formula & space group & method & Raman efficiency of the most intense line above 50 cm⁻¹ [10⁻⁹ per cm and steradian] & Raman efficiency summed over all non-longitudinal modes above 50 cm⁻¹ [10⁻⁹ per cm and steradian] & fraction of the total integrated Raman intensity in the strongest peak [%] \\
\hline
TlPr$_{3}$O$_{6}$ & Cmc2$_{1}$ & r²SCAN & 347.2 & 2319.9 & 15 \\